Calculated properties

decomposition of surface-bound NHN to surface-bound NH and nitrogen adatom on Pt(111); r²SCAN+rVV10//rev-vdW-DF2 (remark: not checked against measurements); reaction energy with each species adsorbed separately -0.96 eV
the gas-phase ion-pair formation e⁻ + InCl3(OMe2) → InCl2(OMe2)⁺ + Cl⁻ + e⁻; CCSD(T)//ωB97X-D3(BJ) (remark: not checked against measurements); minimum energy thermochemically required for the reaction at 0 K 7.37 eV
As (Si site) at the Si-term. NiSi₂(111)/Si-term. 3C-SiC(111) coincidence interface, one solute atom per 1.13 nm², matched at 9:13 surface cells, rotated by 13.9°, SiC strained by 2.9% and 2.9%; DFT-PBEsol (remark: the same calculation in r2SCAN missed its lab check; an idealized interface, with no sites tried inside the SiC; the conductor would break within itself first; includes a transfer of charge that parted faces wouldn't have); Rice-Wang change in cleavage work per impurity atom (negative when embrittling), impurity left on the SiC side of the cleaved interface -1.69 eV
single Bi adatom on θ-TaN(0001) where NH fills every position of the next N; r²SCAN+rVV10 (remark: this method missed its lab check on barriers; it may desorb before it hops; it has partly or wholly broken a bond of the surface; the program warned about an electronic state; the slab's magnetism may be an artefact; an idealized termination); activation energy for adatom hopping along the easiest direction 1.317 eV
(001) surface of monoclinic ZrO₂, hydroxylated with 7.5 bridging OH per nm², reaction O-H* + ZnEt2 → O-ZnEt* + C2H6 (first ligand exchange), 1.07 nm² cell; transition-state theory on HSE06-D3(BJ)//r²SCAN+rVV10 (remark: r2SCAN+rVV10 missed its lab check on barriers); log10(k/s⁻¹) from the adsorbed state at 100 °C 6.0; log10(k/s⁻¹) from the adsorbed state at 200 °C 7.4; log10(k/s⁻¹) from the adsorbed state at 300 °C 8.3; log10(k/s⁻¹) from the adsorbed state at 400 °C 8.9
a bilayer of WSSe (Se-W-S from the bottom) on WSSe (S-W-Se from the bottom) in AbA BcB stacking, under a vertical pressure of 4 GPa, sites lettered from the bottom, anions in capitals; optB86b-vdW (remark: not checked against measurements); electrostatic potential offset between vacuum plateaus (top minus bottom) -78.0 mV; rigid-layer shear mode frequency 24.2 cm⁻¹; rigid-layer breathing mode frequency 42.8 cm⁻¹; valence band splitting at the K point (top two bands) 105 meV; site-averaged interlayer electrostatic potential difference φ_upper − φ_lower -74.0 mV
non-crystalline Ga-Zn oxide of metal composition Ga:Zn = 1:5, O atom (neighbours Zn at 1.93 Å (which has 4 O), Zn at 1.98 Å (4 O), Zn at 1.99 Å (3 O), Zn at 2.23 Å (4 O); 3.94 Å from the defect) at an O vacancy (charge +2; the missing O was bonded to 4 Zn; nearest metals Zn at 2.0 Å, Zn at 2.2 Å, Zn at 2.6 Å, Zn at 2.9 Å and Zn at 3.3 Å); r²SCAN with a full core hole (remark: such values missed their lab check; a learned potential made the glass); O K-edge NEXAFS onset shift referenced to the same atom without the defect 0.28 eV; ΔE_centroid (O K-edge XAS, relative to the same atom without the defect) 0.47 eV
RuOF₄ on the (0001) surface of ruthenium precovered with 11.8 fluorine atoms per nm², 1.02 nm² cell; r²SCAN+rVV10//rev-vdW-DF2 (remark: the same calculation in rev-vdW-DF2 missed its lab check on clean surfaces; it binds differently on the clean surface); change in E_ads with respect to the pristine surface (positive = less strongly bound) 5.05 eV